DFT results

Ru2VO4F2 (space group C2/m) | r2SCAN+U | mean atomic volume: 12.1 Å^3/atom
AlVSeS3 (space group P21/m) | r2SCAN+rVV10 | volumetric mass density: 3.66 g/cm3 | energy relative to competing phases: 53 meV atom⁻¹ | cohesion energy: 4.43 eV/atom | electronic density of states at the Fermi level N(E_F): 0.16 per eV per atom
Cu2NiN2F4 (space group P2/m) | HSE06 | calculated electronic band gap: 3.32 eV
MoAgAsS (0001) surface (space group P3m1) | r2SCAN+rVV10 (remark: may be polar) | surface energy γ: 1.00 J/m²
Nb4Mn3Be6 (space group R-3m) | r2SCAN | heat of formation: -0.12 eV/atom
CaPt2O5 (space group P-1), no spin | r2SCAN | calculated electronic band gap: 1.83 eV
K7Ti7SbTe13 (space group P1) | r2SCAN | volumetric mass density: 4.66 g/cm3 | energy relative to competing phases: 42 meV atom⁻¹ | cohesion energy: 3.52 eV/atom
ZnH2 (space group I-42d) | r2SCAN | heat of formation: 0.07 eV/atom